PBEsol at r2SCAN's lattice run on 4H-silicon carbide [P63mc, #186], native silicon interstitial, 4H polytype, charge -2, C1 symmetry, local vibrational mode: the 2nd highest of 4 found about its light atoms, mostly of atoms other than the defect's Si (remark: further local modes may be missing; may lie within the host's longitudinal optical band) finished: harmonic frequency ω = 946 cm^-1
RPBE at r2SCAN's lattice run on silicon (Si), oxygen interstitial paired with a tellurium substitutional, charge +2, C1 but nearly Cs symmetry, local vibrational mode: the highest of 2, an asymmetric Si-O-Si stretch finished: vibrational wavenumber in the harmonic approximation using a cell with 64 sites and a single k point = 1065 cm^-1
rev-vdW-DF2 run on β-Si3N4(0001) with surface densities of 6.0 nm⁻² for NH2 and 6.0 nm⁻² for NH, band of the bend of CH bonded to two C and Hf (the 4th highest in wavenumber of 5 such; 5 modes per cell) at the reacting site after the step N-H* + Hf(MeCp)2Me(OMe) → N-Hf(MeCp)2(OMe)* + CH4, cell area 1.5 nm² (remark: such values missed their lab check in r2SCAN+rVV10; the product may have lower forms) finished: intensity-weighted centroid of the harmonic frequencies = 867 cm^-1
PBEsol run on (101)-oriented alpha-cristobalite SiO2 with 4.9 Q3 Si-OH surface sites per nm², band of the O-H stretch of OH bonded to Hf (the lower in wavenumber of 2 such; one mode per cell) at the reacting site after the step Hf-O-H* + SiCl4 → Hf-O-SiCl3* + HCl (earlier: HfCl4 binds at O-H and loses Cl as HCl, then H2O replaces the grafted group's Cl with OH, releasing HCl (three times)), cell area 1.6 nm² (remark: such values missed their lab check in r2SCAN+rVV10; the product may have lower forms) finished: harmonic frequency ω = 3710 cm^-1
r²SCAN run on monoclinic hafnium oxide, nitrogen interstitial paired with a silicon substitutional on hafnium, charge -1, at a 4-fold site of O, C1 symmetry, local vibrational mode: the highest of 4, mainly a stretch of O-N (remark: its lab check passed, but had no case like this) finished: harmonic frequency ω = 976 cm^-1, harmonic LVM frequency ω with ³⁰Si instead of ²⁸Si as the defect Si atom = 975 cm^-1, harmonic vibrational frequency with the defect's ¹⁴N replaced by ¹⁵N = 962 cm^-1, ω_harm (¹⁶O→¹⁸O, one O at 1.45 Å from defect N) = 951 cm^-1
PBEsol at r2SCAN's lattice run on zincblende SiGe, native silicon interstitial, an ordered alloy, charge +2, Td symmetry, local vibrational mode: the highest of 2 found about its light atoms, mostly of atoms other than the defect's Si, 3-fold degenerate (remark: further local modes may be missing) finished: vibrational wavenumber in the harmonic approximation using a cell with 64 sites and a single k point = 418 cm^-1
rev-vdW-DF2 run on germanium (100)-(2×1) surface with one OH group and one hydrogen atom per dimer and the groups lined up on one side of the row, band of the antisymmetric Hf-N stretch of N bonded to two C and Hf (mixed with the rock of CH3 bonded to N; skeletal bend at N bonded to two C and Hf; one mode per cell) at the reacting site after the step O-H* + Hf(NEtMe)4 → O-Hf(NEtMe)3* + HNEtMe, cell area 1.3 nm² (remark: the product may have lower forms) finished: harmonic frequency ω = 499 cm^-1
PBEsol at r2SCAN's lattice run on sapphire (alumina), hydrogen interstitial paired with a calcium substitutional on aluminum, charge 0, C1 symmetry, local vibrational mode: the 2nd highest of 2, a bend or wag of H across its bond to O finished: harmonic frequency ω = 1196 cm^-1
HSE06 at r2SCAN's lattice run on wurtzite GaN [P63mc], Fe on Ga's site next to interstitial H, charge +1, C3v symmetry, local vibrational mode: the highest of 3, mainly a stretch of N-H finished: harmonic frequency ω = 3548 cm^-1
r2SCAN+rVV10 run on (0001) surface of AlN with three quarters of the outermost aluminum atoms bonded to NH2 and the remainder to NH3, band of the Al-N stretch of NH3 bonded to Al (mixed with the motion of the slab's own bonds; wag of NH2 bonded to Al; 4 modes per cell), cell area 1.0 nm² (remark: the slab has an unscreened polarization field) finished: intensity-weighted centroid of the harmonic frequencies = 581 cm^-1, harmonic frequency ω of the deuterated analog (D for H) = 510 cm^-1